At the r²SCAN level, Hf2RhAuSn2 (P-4m2, no. 115) shows a total magnetic moment per atom of 0.0 Bohr magnetons per atom. At the r2SCAN+U level, Mn2O3(OH) (Ima2, no. 46) shows a ρ_calc of 4.05 g/cm^3 and a decomposition energy (negative if stable) of 80 meV atom⁻¹.